First-principles data

crystal & case & functional & remark & shortest Cl–Ru_surf bond distance [Å] & d$_{max}$(Cl–Ru) to the surface [Å] & vertical offset Δz from the highest non-H atom of the pre-adsorption surface [Å] \\
\hline
Ru(0001)-(2×2) with 0.25 ML of O in hcp sites & Cl atom (bonded to 3 Ru of the surface; one of 2 alike) of reacted Cl2 (split into 2 × Cl (on Ru)), coverage = 0.99/nm2 & r²SCAN+rVV10 & other products may be lower & 2.44 & 2.51 & 0.8 \\